W2S3Se (space group P3m1), N substituting for S (site 3 of 3), 1 in 12 by r²SCAN+D3(BJ)-ATM => computed energy of the lowest unoccupied state relative to the highest occupied state 0.000 eV
In₂PSb (space group P3m1), neutral V_Sb center (site 2 of 2), 32 atoms per supercell by PW91 => computed energy of the lowest unoccupied state relative to the highest occupied state 0.000 eV
WMoSe₄ (space group P-3m1), As_Se center (site 1 of 4), 1 of 24 replaced by PBE+D3(BJ) => computed energy of the lowest unoccupied state relative to the highest occupied state 0.000 eV
W2MoSi6 (space group C222), Ta substituting for Mo, 1 in 4 by PBEsol => computed energy of the lowest unoccupied state relative to the highest occupied state 0.000 eV
SnSi₂CGe₂ (space group P3m1), at a (0001) biaxial strain of -2%, indices referred to the ordered structure's axes by HSEsol => computed energy of the lowest unoccupied state relative to the highest occupied state 0.050 eV
SnGe₁₅ (space group P3m1), neutral V_Ge center (site 6 of 15), 48 atoms per supercell by HSE06 (remark: doubtful: the moment doesn't fit the electron count, so bands are partly filled on this k-mesh) => computed energy of the lowest unoccupied state relative to the highest occupied state 0.000 eV, net spin magnetic moment per cell 0.981 Bohr magnetons, largest local spin magnetic moment μ_spin 0.100 Bohr magnetons
InGa₄AlSb₆ (space group R3), neutral V_Sb center (next to 4 Ga), 24 atoms per supercell by PBEsol => computed energy of the lowest unoccupied state relative to the highest occupied state 0.000 eV
Al2CTe (space group R3m), neutral C vacancy, 28-atom cell by PBEsol0 => computed energy of the lowest unoccupied state relative to the highest occupied state 0.000 eV
Bi6TeSe5 (space group P3m1), P substituting for Se (site 4 of 5), 1 in 15 by PBE => computed energy of the lowest unoccupied state relative to the highest occupied state 0.000 eV
SiSn (space group Imm2), neutral V_Sn center (site 1 of 3), 30 atoms per supercell by PBEsol => computed energy of the lowest unoccupied state relative to the highest occupied state 0.000 eV
Mo4SSeTe6 (space group P3m1), neutral S-on-Mo antisite (site 4 of 4), 36-atom cell by LAK => computed energy of the lowest unoccupied state relative to the highest occupied state 0.000 eV
SiGe (space group P3m1), neutral Cuᵢ center, 32 atoms per supercell by PBE => computed energy of the lowest unoccupied state relative to the highest occupied state 0.000 eV
MnBi₂S₂Te₂ (space group R3m), Sn_Bi center (next to 6 S), with 25% tin by LDA => computed energy of the lowest unoccupied state relative to the highest occupied state 0.000 eV
NbN (niobium mononitride) (space group I4₁md), neutral V_Nb center, 36 atoms per supercell by HSE06 (remark: doubtful: the moment doesn't fit the electron count, so bands are partly filled on this k-mesh) => computed energy of the lowest unoccupied state relative to the highest occupied state 0.000 eV, net spin magnetic moment per cell 1.25 Bohr magnetons, largest local spin magnetic moment μ_spin 0.147 Bohr magnetons
SnSi11 (space group Cm), neutral Si vacancy (site 9 of 11), 36-atom cell by r2SCAN => computed energy of the lowest unoccupied state relative to the highest occupied state 0.000 eV
In₂Ga₃Sb₅ (space group Cm) by PBE+D3(BJ) => computed energy of the lowest unoccupied state relative to the highest occupied state 0.000 eV
Yb (ytterbium) (space group Fm-3m), neutral Hᵢ center, 27 atoms per supercell by PBEsol (remark: 4f levels left out) => computed energy of the lowest unoccupied state relative to the highest occupied state 0.000 eV
GaP (gallium(III) phosphide), neutral V_P center, 32 atoms per supercell by PBE => computed energy of the lowest unoccupied state relative to the highest occupied state 0.000 eV
Ga₄Te₂SeS (space group P3m1), Si_Ga center (site 3 of 8), with 12.5% silicon by PBE+D3(BJ) => computed energy of the lowest unoccupied state relative to the highest occupied state 0.000 eV
In₅P₃As₂ (space group Imm2), Zn_In center (next to 3 As and 1 P), with 20% zinc by PBE => computed energy of the lowest unoccupied state relative to the highest occupied state 0.000 eV
marcasite-type RuP2 (space group Pnnm), Ge substituting for P, 25% Ge by LDA => computed energy of the lowest unoccupied state relative to the highest occupied state 0.000 eV
InGaAsSb (space group Pm) by HSE06+D3(BJ) => computed energy of the lowest unoccupied state relative to the highest occupied state 0.108 eV
GeSi₁₅ (space group Cm), neutral V_Si center (site 8 of 15), 48 atoms per supercell by WC => computed energy of the lowest unoccupied state relative to the highest occupied state 0.000 eV
SnGeSi₄N₈ (space group Pm), C_N center (site 3 of 8), 1 of 16 replaced by HSE06@PBE => computed energy of the lowest unoccupied state relative to the highest occupied state 2.119 eV, net spin magnetic moment per cell 1 Bohr magnetons, largest local spin magnetic moment μ_spin 0.230 Bohr magnetons
In₄AlP₅ (space group Cm), Ti_In center (site 4 of 4), 1 of 12 replaced by PBE => computed energy of the lowest unoccupied state relative to the highest occupied state 0.000 eV
YSc2Al3N6 (space group Cm), neutral N vacancy (site 1 of 6), 24-atom cell by HSE06 => computed energy of the lowest unoccupied state relative to the highest occupied state 0.000 eV
WTe₂ (tungsten telluride), In_W center in a sheet, with 25% indium by LDA => computed energy of the lowest unoccupied state relative to the highest occupied state 0.000 eV
NbAs₂ (niobium diarsenide) (space group C2/m) by PBEsol => computed energy of the lowest unoccupied state relative to the highest occupied state 0.000 eV
NaSrIn₃P₄ (space group P-43m), Cd_Na center, 1 of 4 replaced by PBE+D3(BJ) => computed energy of the lowest unoccupied state relative to the highest occupied state 0.000 eV
Sn₂GeSeTe₂ (space group P3m1), neutral Ge_Se center, 24 atoms per supercell by PBEsol => computed energy of the lowest unoccupied state relative to the highest occupied state 0.000 eV
HgZnSe2 (space group P3m1), Bi substituting for Se (next to 3 Hg and 1 Zn), 1 in 16 by HSE06 => computed energy of the lowest unoccupied state relative to the highest occupied state 0.000 eV
GaAl₃Sb₂As₂ (space group Amm2), neutral As_Al center (site 2 of 2), 32 atoms per supercell by PBE => computed energy of the lowest unoccupied state relative to the highest occupied state 0.000 eV